[HSE06] B on Si's site with added H near the interface of HfO2 on Si(001), 3.1 Å into the Si from interface 1, the upper (001) face of Si against HfO2 (remark: one site in one model; the passivant doesn't stay bonded at the defect; its depth differs with its charge; not checked against measurements): energy of the passivation reaction with respect to free H2 molecules, for a Fermi level at the center of the Si bandgap (negative values exothermic) = 0.10 eV